DFT results

Compound & Space group & Case & Theory & Result \\
\hline
Ta2N & P-31m & F migration by the interstitial mechanism, at the highest saddle for diffusion within the (001) plane, F next to 4 Ta and 2 N & r2SCAN & closest F-Ta contact 2.09 Å; closest F-N contact 2.57 Å; separation of the fluorine atom from the closest ideal F-neighboring tantalum lattice site 1.72 Å; jump length of F 1.45 Å \\
cubic Ta & Im-3m & fluorine interstitial (F$_{\mathrm{i}}$), lowest-energy site, F coordinated by 6 Ta & r2SCAN & closest F-Ta contact 2.07 Å; separation of the fluorine atom from the closest ideal F-neighboring tantalum lattice site 1.65 Å \\
hexagonal TaN (tantalum nitride) & P-62m & F bound to the Ta vacancy, lowest in energy of the symmetry-distinct Ta sites, F coordination: 3 Ta + 6 N & r2SCAN & closest F-Ta contact 2.06 Å; closest F-N contact 2.35 Å; off-center displacement of F from the vacancy at the nearest ideal Ta site 1.83 Å \\
cubic TaC (tantalum carbide) & Fm-3m & F bound to the C vacancy, F coordinated by 6 Ta and 12 C & r2SCAN & closest F-Ta contact 2.45 Å; closest F-C contact 3.14 Å; off-center displacement of F from the vacancy at the nearest ideal C site 0.00 Å \\